Computed values

K2NiCl5 in I4mm | r²SCAN | theoretical density 2.383 g/cm3 | nearest-neighbor distance averaged over all atoms 2.497 angstrom | lattice parameter a 7.010 angstrom | c-axis length 8.910 angstrom | average distance from the K site to its 10 nearest neighbors 3.379 angstrom
As3Al2N3P2 in Cm | r²SCAN | theoretical density 3.741 g/cm3 | nearest-neighbor distance averaged over all atoms 1.979 angstrom | lattice parameter a 20.53 angstrom | lattice constant b 3.282 angstrom | c-axis length 5.065 angstrom | conventional unit-cell parameter β 95.42 deg
YSiNO2 in Imma | HSE | theoretical density 5.730 g/cm3 | nearest-neighbor distance averaged over all atoms 1.915 angstrom | lattice parameter a 5.071 angstrom | lattice constant b 7.225 angstrom | c-axis length 5.156 angstrom | average distance from the Y site to its 5 nearest neighbors 2.370 angstrom
Co3Fe2Pt in P3m1 | r²SCAN | theoretical density 10.94 g/cm3 | nearest-neighbor distance averaged over all atoms 2.485 angstrom | lattice parameter a 2.640 angstrom | c-axis length 12.16 angstrom | average distance from the Co site to its 12 nearest neighbors 2.569 angstrom
L12 PtNi3, +3% [110] uniaxial strain | GGA-PBEsol | theoretical density 13.07 g/cm3 | nearest-neighbor distance averaged over all atoms 2.542 angstrom | shortest Ni nearest-neighbour distance 2.542 angstrom | distance from nickel to the furthest atom in its first coordination sphere 2.621 angstrom | ⟨ε⊥⟩ -0.908 %
In2WO6 in C2/m | GGA-PBEsol | theoretical density 7.606 g/cm3 | nearest-neighbor distance averaged over all atoms 1.981 angstrom | lattice parameter a 15.89 angstrom | lattice constant b 3.636 angstrom | c-axis length 8.156 angstrom | conventional unit-cell parameter β 109.2 deg
Ni9PdSn2 in P4/mmm | GGA-PBEsol | theoretical density 9.955 g/cm3 | nearest-neighbor distance averaged over all atoms 2.559 angstrom | lattice parameter a 3.661 angstrom | c-axis length 10.86 angstrom | average distance from the Pd site to its 12 nearest neighbors 2.549 angstrom
Pd7Al in I4/mmm | r²SCAN | theoretical density 10.88 g/cm3 | nearest-neighbor distance averaged over all atoms 2.718 angstrom | lattice parameter a 3.888 angstrom | c-axis length 15.60 angstrom | average distance from the Pd site to its 12 nearest neighbors 2.756 angstrom
SnMoS2Te2 in P-6m2 | rev-vdW-DF2 | theoretical density 6.253 g/cm3 | nearest-neighbor distance averaged over all atoms 2.687 angstrom | lattice parameter a 3.581 angstrom | c-axis length 12.77 angstrom | average distance from the Sn site to its 6 nearest neighbors 2.634 angstrom
cadmium ferrite in Imma | HSE | theoretical density 5.870 g/cm3 | nearest-neighbor distance averaged over all atoms 1.963 angstrom | lattice parameter a 6.064 angstrom | lattice constant b 6.156 angstrom | c-axis length 8.733 angstrom | average distance from the Cd site to its 6 nearest neighbors 2.248 angstrom; vs lab value: CdFe2O4 (spinel, Fd-3m): density 5.76 g/cm³ (X-ray density)
Ag2ScSbSe4 in Cmme | r²SCAN | theoretical density 6.330 g/cm3 | nearest-neighbor distance averaged over all atoms 2.762 angstrom | lattice parameter a 8.024 angstrom | lattice constant b 11.46 angstrom | c-axis length 7.965 angstrom | average distance from the Sc site to its 6 nearest neighbors 2.787 angstrom
BiTaSe4 in C2/m | r²SCAN+D3(BJ) | theoretical density 7.371 g/cm3 | nearest-neighbor distance averaged over all atoms 2.632 angstrom | lattice parameter a 13.75 angstrom | lattice constant b 3.782 angstrom | c-axis length 6.957 angstrom | conventional unit-cell parameter β 118.5 deg
Mg2CdZnSe4 in Cm | r²SCAN | theoretical density 4.345 g/cm3 | nearest-neighbor distance averaged over all atoms 2.524 angstrom | lattice parameter a 13.85 angstrom | lattice constant b 4.177 angstrom | c-axis length 7.276 angstrom | conventional unit-cell parameter β 99.89 deg
FePdTi2 in P4/mmm | GGA-PBEsol | theoretical density 7.636 g/cm3 | nearest-neighbor distance averaged over all atoms 2.632 angstrom | lattice parameter a 4.249 angstrom | c-axis length 3.107 angstrom | average distance from the Fe site to its 12 nearest neighbors 2.756 angstrom
BaSr2MgAs2O in I4mm | HSE | theoretical density 4.470 g/cm3 | nearest-neighbor distance averaged over all atoms 2.533 angstrom | lattice parameter a 4.908 angstrom | c-axis length 15.51 angstrom | mean first-shell distance ⟨R⟩ for the As site 3.407 angstrom
BaCd4GeSi2 in P4/mmm | GGA-PBEsol | theoretical density 6.500 g/cm3 | nearest-neighbor distance averaged over all atoms 2.754 angstrom | lattice parameter a 4.685 angstrom | c-axis length 8.330 angstrom | average distance from the Cd site to its 4 nearest neighbors 2.777 angstrom